{"compound": "TiTa₅W₂", "space_group": "I4/mmm, tetragonal", "method": "r²SCAN", "ħω_p (intraband, unscreened) [eV]": 6.05, "minimum unscreened ħω_p over polarizations [eV]": 4.99, "lowest plasmon energy [eV]": 22.27, "localised surface plasmon Q factor (−ε1/ε2) for 633 nm light": 0.07, "absorptance averaged over the solar spectrum in the opaque limit [%]": 37, "visible light transmittance of a 10 nm film [%]": 30}